Task: estimate the DFT-r2SCAN result for Ag2ZnSiSe3S [Cm, No. 8].
Answer: incompressibility 60 GPa